Task: estimate the HSE result for PdPtCo2Si2 (P4mm, #99) (uniaxial strain ∥ [110]: +0.75%).
Answer: density of states within about 0.2 eV of the Fermi energy 0.348 states/eV per atom, energy relative to the unstrained structure 0.582 meV/atom and stress along the uniaxial loading direction (positive for tension) 2.060 GPa